First-principles data

Crystal  Space group  System  Functional  Largest screened d-shell local moment in the paramagnetic phase [μ_B]  Maximum short-time (τ = 0) d-shell moment [μ_B]  Mass enhancement factor
Ti$_{5}$Al$_{3}$  I4/mcm  with the lattice vectors of Zr$_{5}$Al$_{3}$  PBEsol+DMFT  0.537  1.734  1.479